Simulation summary

Within r²SCAN+rVV10, a surface Ti atom (bonded to 5 N, and to N of the adsorbate; level with the adsorbate-free surface's top heavy atom; one of 3 alike) beside the adsorbed product of the step Ta(NtBu)(NEt2)3 → Ta(NtBu)(NEt2)2* + NEt2* on bare TiN(100) (coverage 0.86 per nm²) (remark: the product may have lower forms) is found to have a shortest Ti–N bond length of 2.05 angstrom, a distance from Ti to its farthest bonded N neighbor of 2.20 angstrom and a titanium–nitrogen bond distance to the adsorbate of 2.30 angstrom.